r2SCAN gives Ba2B6O9(OH)4 [P21] an elastic stiffness constant C46 of 12.0 GPa.

r2SCAN predicts that K₂CuF₄ [Cmce, No. 64] has an elastic stiffness constant C11 of 95.0 GPa, an elastic stiffness constant C12 of 29.9 GPa, an elastic stiffness constant C13 of 29.9 GPa, an elastic stiffness constant C22 of 62.9 GPa, an elastic stiffness constant C23 of 27.0 GPa and an elastic stiffness constant C33 of 62.8 GPa.

r2SCAN gives Mo2IrB2 [Pnnm] an elastic stiffness constant C44 of 193 GPa, an elastic stiffness constant C55 of 190 GPa and an elastic stiffness constant C66 of 146 GPa.

r2SCAN predicts that VW5Cr4 [P4/mmm] has an elastic stiffness constant C11 of 516 GPa, an elastic stiffness constant C12 of 180 GPa, an elastic stiffness constant C13 of 181 GPa, an elastic stiffness constant C33 of 509 GPa, an elastic stiffness constant C44 of 111 GPa and an elastic stiffness constant C66 of 113 GPa.

r2SCAN+rVV10 predicts that C₂₀H₃₀N₈O₈ [P1̄, No. 2] has an elastic stiffness constant C24 of -1.5 GPa, an elastic stiffness constant C25 of 0.2 GPa, an elastic stiffness constant C26 of -4.5 GPa, an elastic stiffness constant C34 of -1.5 GPa, an elastic stiffness constant C35 of -1.2 GPa and an elastic stiffness constant C36 of 0.9 GPa.

r2SCAN gives BaGeV₂O₈ [P3̄, No. 147] an elastic stiffness constant C11 of 81.2 GPa, an elastic stiffness constant C12 of -4.9 GPa, an elastic stiffness constant C13 of 31.0 GPa, an elastic stiffness constant C33 of 93.5 GPa, an elastic stiffness constant C44 of 43.6 GPa and an elastic stiffness constant C14 of 5.1 GPa.

r2SCAN predicts that Ag₂AlS₃ [Imm2, No. 44] has an elastic stiffness constant C44 of 21.0 GPa, an elastic stiffness constant C55 of 22.3 GPa and an elastic stiffness constant C66 of 7.0 GPa.

r2SCAN gives PtCrRhO₆ [P3̄1c, No. 163] an elastic stiffness constant C11 of 379 GPa, an elastic stiffness constant C12 of 198 GPa, an elastic stiffness constant C13 of 192 GPa, an elastic stiffness constant C33 of 273 GPa, an elastic stiffness constant C44 of 160 GPa and an elastic stiffness constant C15 of -17.5 GPa.

r2SCAN predicts that MgCu₅Zn₂ [P4/mmm, No. 123] has an elastic stiffness constant C11 of 199 GPa, an elastic stiffness constant C12 of 41.4 GPa, an elastic stiffness constant C13 of 118 GPa, an elastic stiffness constant C33 of 120 GPa, an elastic stiffness constant C44 of 92.6 GPa and an elastic stiffness constant C66 of 20.2 GPa.

r2SCAN+rVV10 gives La6Bi3SbTe2 [C2/m] an elastic stiffness constant C11 of 132 GPa, an elastic stiffness constant C12 of 16.5 GPa, an elastic stiffness constant C13 of 20.7 GPa, an elastic stiffness constant C22 of 96.9 GPa, an elastic stiffness constant C23 of 56.9 GPa and an elastic stiffness constant C33 of 91.0 GPa.

r2SCAN+rVV10 predicts that Ca₆Bi₂AsP [P2₁/c, No. 14] has an elastic stiffness constant C11 of 59.3 GPa, an elastic stiffness constant C12 of 32.6 GPa, an elastic stiffness constant C13 of 24.2 GPa, an elastic stiffness constant C22 of 69.5 GPa, an elastic stiffness constant C23 of 25.5 GPa and an elastic stiffness constant C33 of 68.0 GPa.

r2SCAN predicts that TaMnFeGa [F-43m] has an elastic stiffness constant C11 of 184 GPa, an elastic stiffness constant C12 of 143 GPa and an elastic stiffness constant C44 of 112 GPa.